formula	symmetry	system	functional	remark	result	measured
Ba8CaSe3Te6	P31m	-	PET-MAD-S 1.6 (machine-learned potential)	-	energy of formation -2.21 eV per atom	-
Fe2RuNi2Cu	C2, #5	-	HSEsol	-	computed band gap 0.00 eV	-
MoW3Cr2Pd2N2	Fmmm	-	MACE-MPA-0 (machine-learned potential)	-	energy of formation -0.13 eV per atom	-
1T-SnSe2	-	hafnium replacing tin, doped with 5.56% hafnium	HSE06+D3	-	computed widest gap near the Fermi level 1.466 eV; computed gap between filled and empty levels 1.466 eV	undoped SnSe2 (CdI2 type (C6), P-3m1): band gap 1.0 eV (indirect)
K3NaFe2O8	P-3m1	Rh substituting for Fe, 1 in 6	HSE06	doubtful: the run may have ended in a false, metastable or unconverged electronic or spin state	computed widest gap near the Fermi level 1.632 eV; computed gap between filled and empty levels 1.632 eV; net spin moment of the cell 9 μB	-
Ga5AsNSb3	Cm, #8	-	r²SCAN	-	volume 23.3 Å³ per atom	-
lithium-intercalated graphite (LiC6)	-	-	r²SCAN	-	volume 8.4 Å³ per atom	-
CsAuTe	-	(001) film, about 14 Å thick, with Rb for the outermost Cs	HSE06	-	computed smallest direct gap 1.835 eV	-
RbKC2	Pnma, #62	barium replacing rubidium, 1 out of 8	HSE06	-	lattice constant a 7.860 Å; lattice constant b 5.722 Å; lattice constant c 9.048 Å; mean distance from the doped site to its 6 nearest neighbours 3.062 Å; change in volume per atom -0.847 %	-
ZrPt2S3Se3	P3m1, #156	arsenic replacing selenium (site 2 of 3), 1 out of 12	PET-OMat-S+D3(BJ) (machine-learned potential)	-	substitution energy 0.43 eV	-
MnGa5	I4/mcm	Zn substituting for Ga (9-fold site), 1 in 20	r²SCAN	-	density of states within about 0.4 eV of the Fermi level 0.446 states/eV per atom; spin polarisation near the Fermi level -42.91 %; net spin moment of the cell 11.41 μB; largest spin moment on one atom 2.969 μB	-
TiCoGeSi	Pmn21, #31	(100) surface, thickness t = 7.6 Å	PBEsol+DMFT	-	largest lasting moment of a d shell in the paramagnet 0.265 μB; largest instantaneous moment of a d shell 1.639 μB; mass enhancement of the quasiparticles 1.321	-
Y4PdAg2Ga	R-3m, #166	indium replacing gallium, 1 out of 4	r2SCAN+rVV10	-	density of states within about 0.4 eV of the Fermi level 0.603 states/eV per atom	-
Sr2Bi2O2Te3	C2/m, #12	-	r2SCAN+D4	-	energy of formation -1.54 eV per atom	-
Zr2S3Se	C2/m, #12	2D form, number of layers: 2	HSE03	-	computed band gap 1.34 eV	-
MgYAl4	-	(100)-oriented slab, t_film ≈ 9 Å, surface ∥ parent {11-20}_hex, Ag replacing the outermost Mg	HSE06	-	computed band gap 0.00 eV	-
AgAuSn2Sb2	Pca21, #29	-	PET-MAD-S 1.6 (machine-learned potential)	-	energy of formation 0.03 eV per atom	-
Sc5Sb4S	I4/mmm, #139	(001) surface, thickness t = 14.2 Å	HSE03	-	computed band gap 0.00 eV	-
MgTaRh2	P4/mmm, #123	(110) surface, thickness t = 6.4 Å	PBEsol+SOC	-	density of states within about 0.2 eV of the Fermi level 0.804 states/eV per atom	-
InGaAl2P4	P2221, #17	zinc replacing gallium, 1 out of 4	r²SCAN	doubtful	net spin moment of the cell 0.225 μB; largest spin moment on one atom 0.041 μB	-
Sc3Zn2Ga	P-3m1, #164	(11-20) surface, thickness t = 4.7 Å	GGA-PBEsol	-	surface energy 1.48 J/m²	-
TiRhP	P-62m	(10-10) surface, 10.8 Å film	HSE06	-	density of states within about 0.2 eV of the Fermi level 0.459 states/eV per atom	-
MgPb3S2Se2	R-3m, #166	(10-10) surface, thickness t = 4.7 Å	HSE06	-	electron affinity 2.97 eV	-
RuCo2PtAl4	R-3m, #166	(11-20) surface, thickness t = 8.3 Å	MACE-MPA-0 (machine-learned potential)	-	surface energy 1.78 J/m²	-